We ran G0W0@ωB97X-D3(BJ)//ωB97X-D3(BJ) on gaseous GeCpCl3 (name: trichloro(cyclopentadienyl)germane) and found that its IE of occupied level 1, numbered from the top with degenerate levels merged is 9.1 eV, its IE of occupied level 2, numbered from the top with degenerate levels merged is 10.6 eV, its IE of occupied level 3, numbered from the top with degenerate levels merged is 11.8 eV, its IE of occupied level 4, numbered from the top with degenerate levels merged is 11.9 eV, its IE of occupied level 5, numbered from the top with degenerate levels merged is 12.3 eV and its IE of occupied level 6, numbered from the top with degenerate levels merged is 13.4 eV.
We ran G0W0@ωB97X-D3(BJ)//ωB97X-D3(BJ) on gaseous In(OSiH3) (name: (siloxo)indium) and found that its IE of occupied level 1, numbered from the top with degenerate levels merged is 9.8 eV.
When gaseous SiH3(OiPr) (name: isopropoxysilane) is calculated with G0W0@ωB97X-D3(BJ)//ωB97X-D3(BJ), the IE of occupied level 1, numbered from the top with degenerate levels merged is 10.7 eV, the IE of occupied level 2, numbered from the top with degenerate levels merged is 11.5 eV, the IE of occupied level 3, numbered from the top with degenerate levels merged is 12.4 eV, the IE of occupied level 4, numbered from the top with degenerate levels merged is 12.7 eV, the IE of occupied level 5, numbered from the top with degenerate levels merged is 13.2 eV and the IE of occupied level 6, numbered from the top with degenerate levels merged is 13.8 eV.
When gaseous Zn(OH)(acac) (name: (acetylacetonato)(hydroxo)zinc) is calculated with G0W0@ωB97X-D3(BJ)//ωB97X-D3(BJ), the IE of occupied level 1, numbered from the top with degenerate levels merged is 9.2 eV.
We ran G0W0@ωB97X-D3(BJ)//ωB97X-D3(BJ) on gaseous SiHF2Br (name: bromodifluorosilane) and found that its IE of occupied level 1, numbered from the top with degenerate levels merged is 11.8 eV, its IE of occupied level 2, numbered from the top with degenerate levels merged is 11.9 eV, its IE of occupied level 3, numbered from the top with degenerate levels merged is 13.4 eV, its IE of occupied level 4, numbered from the top with degenerate levels merged is 15.4 eV, its IE of occupied level 5, numbered from the top with degenerate levels merged is 16.1 eV and its IE of occupied level 6, numbered from the top with degenerate levels merged is 16.4 eV.
We ran G0W0@ωB97X-D3(BJ)//ωB97X-D3(BJ) on gaseous TaCl2(OH) (name: dichloro(hydroxo)tantalum) (remark: not checked against measurements; a ground state's spin is unsure; spin-contaminated) and found that its IE of occupied level 1, numbered from the top with degenerate levels merged is 7.1 eV, its IE of occupied level 2, numbered from the top with degenerate levels merged is 12.2 eV, its IE of occupied level 3, numbered from the top with degenerate levels merged is 12.6 eV, its IE of occupied level 4, numbered from the top with degenerate levels merged is 12.9 eV, its IE of occupied level 5, numbered from the top with degenerate levels merged is 13.7 eV and its IE of occupied level 6, numbered from the top with degenerate levels merged is 13.9 eV.
When gaseous GeMe3(dmae) (name: (2-dimethylaminoethoxy)trimethylgermane) is calculated with G0W0@ωB97X-D3(BJ)//ωB97X-D3(BJ), the IE of occupied level 1, numbered from the top with degenerate levels merged is 8.6 eV, the IE of occupied level 2, numbered from the top with degenerate levels merged is 9.5 eV, the IE of occupied level 3, numbered from the top with degenerate levels merged is 10.1 eV, the IE of occupied level 4, numbered from the top with degenerate levels merged is 10.8 eV, the IE of occupied level 5, numbered from the top with degenerate levels merged is 12.5 eV and the IE of occupied level 6, numbered from the top with degenerate levels merged is 12.9 eV.
When gaseous SbI (name: antimony monoiodide) is calculated with G0W0@ωB97X-D3(BJ)//ωB97X-D3(BJ) (remark: not checked against measurements), the IE of occupied level 1, numbered from the top with degenerate levels merged is 8.3 eV, the IE of occupied level 2, numbered from the top with degenerate levels merged is 10.1 eV, the IE of occupied level 3, numbered from the top with degenerate levels merged is 10.7 eV, the IE of occupied level 4, numbered from the top with degenerate levels merged is 11.2 eV, the IE of occupied level 5, numbered from the top with degenerate levels merged is 15.6 eV and the IE of occupied level 6, numbered from the top with degenerate levels merged is 17.2 eV.